Formula & System & Functional & Remark & log10 of the first-order pre-exponential factor for reaction of the adsorbed species in s⁻¹ at 250 °C & log10 of the forward rate constant from the adsorbed state (s⁻¹) at 250 °C \\
\hline
amorphous SiO₂ surface bearing 4.1 OH groups per nm² & reaction [C2H3O2]* + Ta(NMe2)5 → NMe2* + [C2H3O2]Ta(NMe2)4 (Ta(NMe2)5 = pentakis(dimethylamido)tantalum) at a full inhibitor layer of acetic acid (bound by AcOH + OH* → C2H3O2* + H2O; 3.4 per nm²), A = 1.45 nm², P = 10 Pa & transition-state theory on r2SCAN+rVV10 & not checked against measurements; from a constrained structure, not a true saddle; one patch of a glass that a learned potential made; the slab has a lower form; with estimated vibrations & 13.1 & -7.4 \\